Simulation summary

At the DFT-r2SCAN level, Ti3MoAl2 intermetallic (P4/mmm) shows a unit-cell edge length a of 3.225 Å, a unit cell dimension c of 9.275 Å, a ρ_calc of 5.051 g/cm3, a mean nearest-neighbour (NN) spacing of 2.739 Å, a distance from molybdenum to the closest atom in its first coordination shell of 2.697 Å and a longest Mo–X distance (X = first-shell neighbor) of 3.225 Å.